Computed values

With DFT-r2SCAN, we obtain for CuTb3SiS7 (P6_3) (temperature: 300 K) a phonon frequency below which 50% of the heat is carried of 40 cm^-1 and a phonon frequency below which 90% of the heat is carried of 92 cm^-1. With r2SCAN+U, we obtain for In2FeBiO6 (R3) (temperature: 300 K) a phonon frequency below which 50% of the heat is carried of 43 cm^-1 and a phonon frequency below which 90% of the heat is carried of 149 cm^-1. Calculations on AlInSr2O5 (Cmc2_1) (temperature: 600 K) with DFT-r2SCAN yield a phonon frequency below which 50% of the heat is carried of 69 cm^-1 and a phonon frequency below which 90% of the heat is carried of 324 cm^-1. Calculations on AlScO3 perovskite (Pnma) (temperature: 600 K) with DFT-r2SCAN yield a phonon frequency below which 50% of the heat is carried of 114 cm^-1 and a phonon frequency below which 90% of the heat is carried of 427 cm^-1. With DFT-r2SCAN, we obtain for Ca2CuO2F2 (I4/mmm) (at 300 K) a phonon frequency below which 50% of the heat is carried of 118 cm^-1 and a phonon frequency below which 90% of the heat is carried of 285 cm^-1. Calculations on Cu2ScO4 (C2/c) (at 600 K) with DFT-r2SCAN yield a phonon frequency below which 50% of the heat is carried of 95 cm^-1 and a phonon frequency below which 90% of the heat is carried of 224 cm^-1. Calculations on RbZn2HP2O8 (P-1) (temperature: 300 K) with DFT-r2SCAN yield a phonon frequency below which 50% of the heat is carried of 36 cm^-1 and a phonon frequency below which 90% of the heat is carried of 107 cm^-1. Calculations on Al6Sr4O12Se (I-43m) (temperature: 300 K) with DFT-r2SCAN yield a phonon frequency below which 50% of the heat is carried of 98 cm^-1 and a phonon frequency below which 90% of the heat is carried of 485 cm^-1. With r2SCAN+rVV10, we obtain for AlIn2AsSe3 (Cm) (temperature: 600 K) a phonon frequency below which 50% of the heat is carried of 36 cm^-1 and a phonon frequency below which 90% of the heat is carried of 87 cm^-1. With r2SCAN+rVV10, we obtain for UBa2Cs2S6 (C2/m) (temperature: 600 K) a phonon frequency below which 50% of the heat is carried of 32 cm^-1 and a phonon frequency below which 90% of the heat is carried of 106 cm^-1. With r2SCAN+U, we obtain for PtNiCa2O6 (P2_1/c) (temperature: 300 K) a phonon frequency below which 50% of the heat is carried of 65 cm^-1 and a phonon frequency below which 90% of the heat is carried of 187 cm^-1. With DFT-r2SCAN, we obtain for SrBi6O4(PO4)4 (P-1) (at 300 K) a phonon frequency below which 50% of the heat is carried of 35 cm^-1 and a phonon frequency below which 90% of the heat is carried of 223 cm^-1. Calculations on ZnErCsSe3 (Cmcm) (temperature: 300 K) with r2SCAN+rVV10 yield a phonon frequency below which 50% of the heat is carried of 40 cm^-1 and a phonon frequency below which 90% of the heat is carried of 102 cm^-1. Calculations on AlGaMgO4 (P4_122) (temperature: 300 K) with DFT-r2SCAN yield a phonon frequency below which 50% of the heat is carried of 78 cm^-1 and a phonon frequency below which 90% of the heat is carried of 149 cm^-1. With DFT-r2SCAN, we obtain for Li2TaNbO4 (P-6m2) (at 600 K) a phonon frequency below which 50% of the heat is carried of 173 cm^-1 and a phonon frequency below which 90% of the heat is carried of 300 cm^-1. Calculations on WSc2O6 (P321) (temperature: 600 K) with DFT-r2SCAN yield a phonon frequency below which 50% of the heat is carried of 54 cm^-1 and a phonon frequency below which 90% of the heat is carried of 185 cm^-1. Calculations on Ba3P3N7 (P2/c) (temperature: 600 K) with DFT-r2SCAN yield a phonon frequency below which 50% of the heat is carried of 52 cm^-1 and a phonon frequency below which 90% of the heat is carried of 510 cm^-1. Calculations on CdCe2O2Se2 (P4_2/nmc) (temperature: 600 K) with DFT-r2SCAN yield a phonon frequency below which 50% of the heat is carried of 56 cm^-1 and a phonon frequency below which 90% of the heat is carried of 346 cm^-1. With DFT-r2SCAN, we obtain for Cr4AlSe8 (F-43m) (temperature: 300 K) a phonon frequency below which 50% of the heat is carried of 40 cm^-1 and a phonon frequency below which 90% of the heat is carried of 90 cm^-1. Calculations on Pt2CrSe6 (C2/m) (at 600 K) with r2SCAN+rVV10 yield a phonon frequency below which 50% of the heat is carried of 50 cm^-1 and a phonon frequency below which 90% of the heat is carried of 94 cm^-1. With DFT-r2SCAN, we obtain for RhGaMgO4 (P4_122) (temperature: 300 K) a phonon frequency below which 50% of the heat is carried of 66 cm^-1 and a phonon frequency below which 90% of the heat is carried of 124 cm^-1. With DFT-r2SCAN, we obtain for Nb2SnO6 (R3m) (temperature: 300 K) a phonon frequency below which 50% of the heat is carried of 81 cm^-1 and a phonon frequency below which 90% of the heat is carried of 397 cm^-1. With DFT-r2SCAN, we obtain for Ca3SeO10Te2 (P2_1) (temperature: 300 K) a phonon frequency below which 50% of the heat is carried of 38 cm^-1 and a phonon frequency below which 90% of the heat is carried of 220 cm^-1. With DFT-r2SCAN, we obtain for ThOS (P4/nmm) (temperature: 600 K) a phonon frequency below which 50% of the heat is carried of 63 cm^-1 and a phonon frequency below which 90% of the heat is carried of 336 cm^-1. With DFT-r2SCAN, we obtain for EuMoO4 (I41/a) (at 600 K) a phonon frequency below which 50% of the heat is carried of 57 cm^-1 and a phonon frequency below which 90% of the heat is carried of 269 cm^-1. With DFT-r2SCAN, we obtain for TiAs2O7 (P21/c) (at 600 K) a phonon frequency below which 50% of the heat is carried of 55 cm^-1 and a phonon frequency below which 90% of the heat is carried of 270 cm^-1. With r2SCAN+rVV10, we obtain for Mg2Ga2Se2S3 (P-3m1) (at 300 K) a phonon frequency below which 50% of the heat is carried of 65 cm^-1 and a phonon frequency below which 90% of the heat is carried of 131 cm^-1. With r2SCAN+rVV10, we obtain for GeAsS (Pnna) (temperature: 600 K) a phonon frequency below which 50% of the heat is carried of 36 cm^-1 and a phonon frequency below which 90% of the heat is carried of 85 cm^-1. Calculations on ZrO2 (Pnma) (temperature: 300 K) with DFT-r2SCAN yield a phonon frequency below which 50% of the heat is carried of 86 cm^-1 and a phonon frequency below which 90% of the heat is carried of 250 cm^-1. Calculations on SrB2C2 (I4/mcm) (temperature: 600 K) with DFT-r2SCAN yield a phonon frequency below which 50% of the heat is carried of 316 cm^-1 and a phonon frequency below which 90% of the heat is carried of 707 cm^-1. Calculations on La2Cl5 (P2_1/m) (temperature: 600 K) with r2SCAN+rVV10 yield a phonon frequency below which 50% of the heat is carried of 40 cm^-1 and a phonon frequency below which 90% of the heat is carried of 89 cm^-1. With DFT-r2SCAN, we obtain for BaSm2O4 (Pnma) (at 600 K) a phonon frequency below which 50% of the heat is carried of 53 cm^-1 and a phonon frequency below which 90% of the heat is carried of 133 cm^-1.